DFT results

[WC] Zr3NbCu2 [P4/mmm], (101) surface, 9.3 Å film: D(E) averaged from about 0.2 eV below to about 0.2 eV above E_F = 1.273 states/eV per atom
[BEEF-vdW] orthorhombic Nb2CuSi2 [Immm]: D(E) averaged from about 0.2 eV below to about 0.2 eV above E_F = 0.466 states/eV per atom